Simulation summary

Ca3La3In2 [R-3m] was studied in r2SCAN, where its formation energy equals -0.32 eV per atom.

Ir4Bi3Sb2S3 [R3] was studied in r2SCAN+rVV10, where its formation energy equals -0.31 eV per atom.

platinum disulfide [P2/m] was studied in vdW-DF-cx, where its formation energy equals -0.23 eV per atom. Experiment gives PtS2 (P-3m1) a formation enthalpy of -110.1 kJ/mol (298 K).

KScBr4 [P21/c] was studied in HSE06, where its formation energy equals -1.91 eV per atom.

Within r2SCAN+U, GaCrF6 [Imma] is found to have a formation energy of -2.96 eV per atom.

Within r2SCAN, Ni2Al2GeSi [Pnma] is found to have a formation energy of -0.46 eV per atom.

Within r2SCAN+U, Mg3Ni4O8 [R-3m] is found to have a formation energy of -1.90 eV per atom.

alpha-AgSbS2 [C2/c] was studied in r2SCAN+rVV10, where its formation energy equals -0.26 eV per atom. Experimentally, AgSbS2 (phase not stated) has a formation enthalpy of -103 kJ/mol (298 K, EMF).

TlSb2O6 [P42/mnm] was studied in r2SCAN, where its formation energy equals -1.26 eV per atom.

Within r2SCAN+U, LiFeTi2O6 [R3] is found to have a formation energy of -2.75 eV per atom.

Within r2SCAN+rVV10, In4Al4SnSiTe8 [P-4] is found to have a formation energy of -0.38 eV per atom.

ZnIn2SnN4 [Cmc21] was studied in r2SCAN, where its formation energy equals -0.09 eV per atom.